Computed values

tetragonal GaAuV2 [P4/mmm, no. 123] | r2SCAN | absorption cross section per unit volume of a small sphere in water from 400 to 700 nm 10 μm²/μm³ | absorption cross section per unit volume of a small sphere in water from 700 to 1350 nm 6.2 μm²/μm³
Hf3PdAl3 [Cmcm] | r2SCAN | absorption cross section per unit volume of a small sphere in water from 400 to 700 nm 17 μm²/μm³ | absorption cross section per unit volume of a small sphere in water from 700 to 1350 nm 5.4 μm²/μm³
orthorhombic MnNb2Hf [Immm, no. 71] | r2SCAN | absorption cross section per unit volume of a small sphere in water from 400 to 700 nm 9.0 μm²/μm³ | absorption cross section per unit volume of a small sphere in water from 700 to 1350 nm 4.1 μm²/μm³
trigonal Cu2ScYGe2 [P-3m1, no. 164] | r2SCAN | absorption cross section per unit volume of a small sphere in water from 400 to 700 nm 18 μm²/μm³ | absorption cross section per unit volume of a small sphere in water from 700 to 1350 nm 4.8 μm²/μm³
tetragonal Pt2Pd4Mg2P [I4/mmm, no. 139] | r2SCAN | absorption cross section per unit volume of a small sphere in water from 400 to 700 nm 22 μm²/μm³ | absorption cross section per unit volume of a small sphere in water from 700 to 1350 nm 4.7 μm²/μm³
orthorhombic Ga3Ir2Sr3 [Cmcm, no. 63] | r2SCAN | absorption cross section per unit volume of a small sphere in water from 400 to 700 nm 20 μm²/μm³ | absorption cross section per unit volume of a small sphere in water from 700 to 1350 nm 7.6 μm²/μm³
tetragonal PdRh5 [P4/mmm, no. 123] | r2SCAN | absorption cross section per unit volume of a small sphere in water from 400 to 700 nm 6.7 μm²/μm³ | absorption cross section per unit volume of a small sphere in water from 700 to 1350 nm 1.4 μm²/μm³
Mg3Rh2Cd3 [P-62m] | r2SCAN | absorption cross section per unit volume of a small sphere in water from 400 to 700 nm 17 μm²/μm³ | absorption cross section per unit volume of a small sphere in water from 700 to 1350 nm 4.8 μm²/μm³
tetragonal RhSb2O6 [P4_2/mnm, no. 136] | r2SCAN | absorption cross section per unit volume of a small sphere in water from 400 to 700 nm 15 μm²/μm³ | absorption cross section per unit volume of a small sphere in water from 700 to 1350 nm 18 μm²/μm³
tetragonal Ni4Ta5P4 [I4/m, no. 87] | r2SCAN | absorption cross section per unit volume of a small sphere in water from 400 to 700 nm 12 μm²/μm³ | absorption cross section per unit volume of a small sphere in water from 700 to 1350 nm 4.3 μm²/μm³
orthorhombic Ag2Ca [Cmcm, no. 63] | r2SCAN | absorption cross section per unit volume of a small sphere in water from 400 to 700 nm 46 μm²/μm³ | absorption cross section per unit volume of a small sphere in water from 700 to 1350 nm 3.9 μm²/μm³
Sr2MgAg3As4 [P-4m2] | r2SCAN | absorption cross section per unit volume of a small sphere in water from 400 to 700 nm 12 μm²/μm³ | absorption cross section per unit volume of a small sphere in water from 700 to 1350 nm 13 μm²/μm³